DFT results

When PdPtPTe3 [C2/m] is calculated with HSE06 hybrid DFT, the calculated band gap is 0.0 eV.

When Y₃PdIn₅ [P31m] is calculated with r2SCAN+SOC, the density of states within about 0.4 eV of the Fermi level is 0.315 states/eV per atom.

We ran SOGGA on the (100) surface of RuCoNi [C2/m] (10.5 Å film) and found that its work function is 4.5 eV.

We ran DD-r2SCANH on Mg₂SiO₄ (magnesium orthosilicate) [Fd-3m] and found that its calculated widest gap near the Fermi level is 9.196 eV and its calculated gap between filled and empty levels is 9.196 eV. In experiments on Mg2SiO4 (forsterite, olivine, Pnma), the band gap is 8.8 eV (approximate).

We ran HSE06 hybrid DFT on the (11-20) surface of ThCu₂P₂ [P-3m1] (film 4.0 angstroms in thickness) and found that its electron affinity is 2.6 eV.

When the (110) surface of B2NP [Pmc21] (7.5 Å film) is calculated with HLE17, the electron affinity is 4.8 eV.

We ran r2SCAN-L on a Sb(Si) center in Hf₃Si₂ [P4/mbm] (sublattice concentration 1/12) (remark: doubtful: it includes the strain energy of another functional's geometry) and found that its substitution energy is 1.1 eV.

We ran r2SCAN+D3(BJ) on an isolated sheet of Ga₂TeS [P-3m1] (number of layers: 4) and found that its mean electron mass is 0.19 m_e.